Computed values

Within DFT-r2SCAN, SrIrAs2 (R-3m) is found to have an imaginary part of the interband dielectric function at 0.5 eV of 30, an imaginary part of the interband dielectric function at 0.75 eV of 30, an imaginary part of the interband dielectric function at 1 eV of 13, an imaginary part of the interband dielectric function at 1.25 eV of 5.9, an imaginary part of the interband dielectric function at 1.5 eV of 5.3 and an imaginary part of the interband dielectric function at 2 eV of 11.
Within DFT-r2SCAN, Hf3Cu2Ga4 (C2/m) is found to have a principal EFG component Vzz at the Cu site of 1.21 ×10²¹ V/m², an electric field gradient asymmetry η at the copper nucleus of 0.17, an unsigned quadrupole coupling constant (QCC) of Cu of 6.45 MHz and a maximum copper nuclear quadrupole resonance (NQR) frequency of 3.24 MHz.